Calculated properties

We ran r²SCAN+rVV10 on MgZrAs2Se6 (P-31m, No. 162) and found that its magnetic moment is 0.00 μB/atom. We ran r2SCAN meta-GGA on MgCu2Ag (R-3) and found that its magnetic moment is 0.00 μB/atom. We ran r2SCAN meta-GGA on Y2AgGa (P2_1/m, No. 11) and found that its magnetic moment is 0.00 μB/atom. We ran DFT (PBEsol) on Nb15Fe16Sb16 (I-43m) (remark: the magnetic order is undecided) and found that its magnetic moment is 0.00 μB/atom.